With HSE, we obtain for tetragonal Ba2MnTeO6 (P4/mmm) (P4/mmm-ordered, unlike-pair fraction 67%) a computed band gap of 0.00 eV.
With HSE12s, we obtain for monoclinic CoRuAg16 (C2/m) a computed band gap of 0.00 eV.
Calculations on hexagonal Hf3Zr3PtSb2 (P-62m) with HSE03+SOC yield a computed band gap of 0.00 eV.
Calculations on tetragonal Pt2Ni2Ru3Rh (I4mm) with HSE yield a computed band gap of 0.00 eV.
Calculations on Ba3SrPo4 (Pm-3m) with GGA-PBEsol yield a computed band gap of 1.32 eV.
With HSE03, we obtain for monoclinic NiAg2Cu2Al5 (Cm) a computed band gap of 0.00 eV.
Calculations on monoclinic Sb2STe2 (P2/m) with r2SCAN+D4 yield a computed band gap of 0.24 eV.
With GGA-PBEsol, we obtain for LuSbO4 (I41/a) a computed band gap of 2.23 eV.
With HSE06+D3(BJ), we obtain for TiSnPtSe6 (R3) (on the lattice of TiSnPtS6) a computed band gap of 0.61 eV.
Calculations on trigonal VP2O6F2 (P-3) with mBEEF yield a computed band gap of 0.00 eV.
Calculations on orthorhombic CrGeO3 (Pmma) (spin-paired calculation) with r2SCAN+rVV10 yield a computed band gap of 0.00 eV.
With BEEF-vdW, we obtain for triclinic C12H4I4Se2S4 (P-1) (under 6 GPa) a computed band gap of 0.00 eV.
Calculations on monoclinic LaYFe2CSi2 (Cm) with GGA-PBEsol yield a computed band gap of 0.00 eV.
Calculations on Ba2SrIrO6 (Fm-3m) with LDA yield a computed band gap of 0.00 eV.
With DD-RSH-CAM, we obtain for rhombohedral MgAl2Se4 (R-3m) a computed band gap of 2.56 eV.
Calculations on trigonal RbMgBiCl6 (P312) with AK13 yield a computed band gap of 4.93 eV.
With HSE, we obtain for LaYO3 (R-3) a computed band gap of 5.52 eV.
Calculations on monoclinic Fe2Co7Pt3 (Cm) with WC yield a computed band gap of 0.00 eV.
Calculations on Sn2CdO2I2 (C2/m) (on the lattice of Pb2CdO2I2) with rVV10 yield a computed band gap of 1.66 eV.
With CAM-B3LYP, we obtain for alpha-CF4 (C2/c) a computed band gap of 14.94 eV.
Calculations on Zr2Co2Sn (P4/mbm) (+3% uniaxial strain along [001], other dimensions held) with GGA-PBEsol yield a computed band gap of 0.00 eV.
With LDA, we obtain for BaSrSi4 (P6/mmm) (on the lattice of BaCaSi4) a computed band gap of 0.00 eV.
Calculations on rhombohedral MnPd2Al4 (R-3m) (constrained to the MnNi2Al4 lattice) with r²SCAN yield a computed band gap of 0.00 eV.
With PBEsol+D3, we obtain for orthorhombic Cs2AgAuCl5F (Fmm2) a computed band gap of 0.36 eV.